{"compound": "orthorhombic LuMgNiAl3", "space_group": "Cmcm", "method": "r2SCAN", "average volume per atom [A^3/atom]": 17.5}
{"compound": "NaCaBi", "space_group": "P63/mmc", "method": "r2SCAN", "magnetic moment [μ_B/atom]": 0.00}
{"compound": "tetragonal HfVSi", "space_group": "I4/mmm", "method": "r2SCAN", "average volume per atom [A^3/atom]": 15.9}
{"compound": "Pa4N6S", "space_group": "R-3m", "method": "r2SCAN", "magnetic moment [μ_B/atom]": 0.00}
{"compound": "orthorhombic LiSr2CuN2", "space_group": "Pmmm", "system": "temperature: 300", "method": "Boltzmann equation in PET-MAD, on a structure that the potential relaxed and DFT didn't", "proportion of lattice thermal conductivity due to interband phonon tunnelling at 300 K (Boltzmann transport, machine-learned interatomic potential) [%]": 2, "4-phonon scattering normalised by total scattering for heat-transporting modes at 300 K (phonon Boltzmann equation, MLFF) [%]": 10, "Λ at κ_cum/κ_L = 0.5 (MLP-based phonon BTE, 300 K) [nm]": 25.3}
{"compound": "monoclinic BeCdSi2As4", "space_group": "Pc", "method": "r²SCAN+rVV10", "remark": "without LO-TO splitting", "top zone-centre optical mode [cm^-1]": 506}
{"compound": "cubic LiNbPtZn", "space_group": "F-43m", "method": "r2SCAN", "remark": "without LO-TO splitting", "top zone-centre optical mode [cm^-1]": 409}
{"compound": "rhombohedral ZrSnO3", "space_group": "R3m", "method": "HSE06, on the structure from r²SCAN, of the electrons alone, at long wavelengths", "birefringence at the HSE06 level": 0.090, "index of refraction calculated with HSE06": 2.240}